r²SCAN+rVV10 gives Ac₂GeAt₂ [R3̄m, rhombohedral] a layer thickness d (between outermost atomic centres) of 7.95 Å, a layer strain upon isolation from the bulk of 0.0 %, a repeat distance per layer in the bulk of 11.30 Å and a d_min (interlayer, atom to atom) of 4.31 Å.
r²SCAN with HSE06 band edges predicts that a magnesium vacancy defect in CaMg₃GeN₄ [Cm, monoclinic] (site 2a at 0.79 0 0.15, in equilibrium with the phases into which the crystal would decompose) has a midgap formation energy of 4.04 eV.
r2SCAN meta-GGA gives the (100) Mg(OH)F surface [Pnma, orthorhombic] (outermost layer O, subsurface H) an E_surf of 0.8 J/m².
r2SCAN meta-GGA predicts that the (101̄2) BaTiSi₃O₉ surface [P6̄c2, hexagonal] (outermost layer O, subsurface O and O and, on the other side, outermost layer O, subsurface Si) has a mean surface excess energy per unit area of 1.25 J/m² and an average tensile surface stress (τ11 + τ22)/2 of 0.6 N/m.